Simulation summary

Compound & Space group & lab value & Theory & Shear modulus G [GPa] & Young's modulus of elasticity [GPa] \\
\hline
Ag1 Co1 Tb4 & #216 & - & DFT (r2SCAN) & 19 & 51 \\
ordered AuTe0.5S0.5 & #8 & - & DFT (r2SCAN) & 10 & 26 \\
AgBiP2Se6 & R-3 & - & r2SCAN+rVV10 & 13 & 33 \\
Lu1 O9 Ta3 & #11 & - & r2SCAN+rVV10 & 94 & 235 \\
CaMg5P4 & P-3m1 & - & DFT (r2SCAN) & 37 & 92 \\
Mo1 V1 & #65 & - & DFT (r2SCAN) & 75 & 203 \\
As1 Hg1 In1 Se1 & #160 & - & r2SCAN+rVV10 & 21 & 55 \\
Br8 Mg1 Na6 & #225 & - & DFT (r2SCAN) & 12 & 30 \\
D019 Ti3In & - & - & DFT (PBEsol) & 47 & 124 \\
ScNi4In & F-43m & - & DFT (r2SCAN) & 71 & 185 \\
Au4 Cr1 & #87 & - & DFT (r2SCAN) & 38 & 104 \\
HfZr3O & C2/m & - & DFT (r2SCAN) & 68 & 174 \\
Al6 Gd2 Rh1 Si4 & #166 & - & DFT (r2SCAN) & 51 & 129 \\
B2 Ba1 O7 Sb2 & #176 & - & r2SCAN+rVV10 & 18 & 49 \\
Bi1 Te1 Tl3 & #11 & - & DFT (r2SCAN) & 8 & 20 \\
Si3 Zr5 & #140 & Si3 Zr5 (P63/mcm): Young's modulus 220 GPa & DFT (r2SCAN) & 61 & 158 \\
Al9 Ca1 Fe3 & #12 & - & DFT (r2SCAN) & 76 & 183 \\
Sc2 Te4 Zr1 & #12 & - & r2SCAN+rVV10 & 33 & 83 \\
Co6Zn5In & P2/m & - & DFT (r2SCAN) & 64 & 167 \\
Cr1 S3 Sb1 & #62 & - & r2SCAN+rVV10 & 33 & 80 \\
Ga4 La1 Mg2 & #71 & - & DFT (r2SCAN) & 37 & 93 \\
Sr6ScAl(BO3)6 & R-3 & - & DFT (r2SCAN) & 55 & 139 \\
spinel MnFe2O4 & #227 & - & DFT (r2SCAN) & 62 & 166 \\
Be1 Hg2 Te3 & #9 & - & DFT (r2SCAN) & 20 & 53 \\